DFT results

## orthorhombic Y3Ru (space group Pnma), at the r2SCAN equilibrium geometry, lattice constants ordered c < a < b
LAK results
G/A (ballistic) across (111): 0.205 ×10¹⁵ S/m²